## Mo(110)-(2×1)-O (θ = 1/2, 3-fold hollow sites), C atom (in C8H21N2Si; bonded to 3 H and C; one of 4 alike) of reacted SiH2(NEt2)2 (split into C8H21N2Si (on O) and H (on Mo)), coverage 0.55 per nm²
r2SCAN+rVV10 results
remark: other products may be lower
C-H bond distance: 1.09 Å
d(C–C): 1.52 Å
Δz above the uppermost heavy atom of the adsorbate-free surface: 4.6 Å